Crystal, Space group, System, Theory, Remark, Result
Hf2ZrCN2(10-10), "P-3m1, trigonal", 8.4 Å film, PBEsol, doubtful: it includes the strain energy of another functional's geometry, surface formation energy 3.12 J/m²
La4ZrSi2O12, "R-3, rhombohedral", -, HSE06@PBE, -, computed VBM–CBM gap 6.24 eV
Hg3In, "Pmmn, orthorhombic", -, PBE, -, cell parameter a 5.629 angstrom; cell parameter along the b axis 6.626 angstrom; c-axis lattice parameter 5.839 angstrom; density ρ 10.93 g/cm³; mean nearest-neighbour distance 3.310 angstrom; min. internuclear distance 3.307 angstrom
Li4SbVO6, C2, "neutral O vacancy (site 2 of 3), 36-atom cell, from the pure elements", PBE, doubtful, E_f 3.65 eV
CoNiGeSi(1 1 0), "P4mm, tetragonal", 4.4 Å film, LDA, -, vacuum work function 5.08 eV
ZrSnS4, P2/m, "sheet, 1 layer", r2SCAN+rVV10, -, E_form -1.11 eV/atom
ZnPb, "Pm-3m, cubic", "point defect Zn_Pb^{0}, 32-atom cell, Pb-rich", PBE, -, E_f -0.63 eV
γ-PtBi2, -, -, LDA, -, DOS near EF (about ±0.4 eV) 0.412 states/eV per atom